crystal	symmetry	case	method	work function φ [eV]
Y₂Ni₃Si₅	#72	(101) surface, top layer Ni, then Si	r²SCAN	4.1
SmCuSn	#186	(0001) surface, top layer Sm, then Sn	r²SCAN	3.2
Hg₂Ge₂As₃P	#5	(001) surface, top layer As, then Hg	r2SCAN+rVV10	4.6
orthorhombic perovskite SrOsO₃	-	(010) surface, top layer a half layer of Os, then O	r²SCAN	4.7
LuNi4Cd	F-43m	(111) surface, ending in Cd over Ni	r²SCAN	4.5
CuMg₇O₈	#123	(101) surface, top layer Mg₂O₂, then Mg₂O₂ and CuMgO₂	r²SCAN	3.6
C11b Zr₂Pd	-	(103) surface, top layer Zr₂Pd, then Zr₂Pd	r²SCAN	3.9
Pd₂ZrGa	#225	(100) surface, top layer a half layer of ZrGa, then 2 Pd	r²SCAN	4.1
CaScMg₆	#187	(101̄0) surface, top layer 2 Mg, then Mg	r²SCAN	3.7
WCo₃	#59	(010) surface, top layer a half layer of Co, then WCo	r²SCAN	4.5
Ti₄VRh₃	#139	(101) surface, top layer Rh, then Ti and V	r²SCAN	4.4
YRh₅	#191	(0001) surface, top layer 3 Rh, then YRh₂	r²SCAN	5.0
Ti₂CN	#166	(101̄1) surface, top layer N, then Ti	r²SCAN	5.2
Pt₃In₇	#229	(100) surface, top layer PtIn₄, then 2 In	r²SCAN	4.4
Co₃Ga₄	#166	(0001) surface, top layer Ga, then Co	r²SCAN	4.8
Ti₅TaO₁₂	#12	(111̄) surface, top layer 3 O, then Ti₂Ta	r²SCAN	4.9
rocksalt SnSb	#225	(110) surface, top layer SnSb, then SnSb	r2SCAN+rVV10	4.5
LaZn₂Al₂	#139	(001) surface, top layer Zn, then 2 Al	r²SCAN	4.1
hexagonal Laves phase ZrOs₂	-	(101̄0) surface, top layer Zr₂Os, then 2 Os	r²SCAN	3.9
TaMo₂B₂	#127	(110) surface, top layer B, then Mo₂B₂	r²SCAN	5.1
Ni₅Pt₃	#65	(110) surface, top layer NiPt, then NiPt and NiPt	r²SCAN	4.8
Y₂Pt	#62	(100) surface, top layer a half layer of Y, then Y	r²SCAN	2.8
BaAg₂GaSn	#44	(112) surface, top layer Ga, then BaSn	r²SCAN	3.5
SmPt₄In	#216	(110) surface, top layer 2 Pt, then SmPt₂In	r²SCAN	4.4